DFT results

Within r2SCAN, HfZrN2 (P-6m2) (P-6m2 order with 50% unlike pairs) (remark: doubtful: it includes the strain energy of another functional's geometry) is found to have a total energy minus that of the P-6m2 configuration in which 25% of pairs are unlike of -1.788 meV per atom.
ordered W0.5Mo0.5N (Imm2) was studied in LAK (remark: doubtful: it includes the strain energy of another functional's geometry), where its total energy minus that of the P-6m2 configuration in which 25% of pairs are unlike equals 13.92 meV per atom.